First-principles data

## GaP, complex formed by the phosphorus vacancy and a magnesium-for-gallium substitution, charge -2, atom: P with 3 Ga at 2.32 to 2.34 Å and 1 Mg at 2.52 Å, 2.5 Å from the defect
HSE06 ΔSCF on r²SCAN geometries results
remark: such values missed their lab check, which had only other elements; one k-point can split like atoms by about 0.3 eV
core-level P 2p binding-energy shift (relative to the perfect crystal): -1.08 eV